Computed values

* B at the fcc Ir Σ9 (221)[1$\bar{1}$0] symmetric tilt GB, substitutional solute on the Ir sublattice at the boundary plane, 0.89 nm²/solute: r2SCAN (remark: this method missed its lab check) solute binding energy relative to an interstitial site in bulk Ir, negative if bound -0.35 eV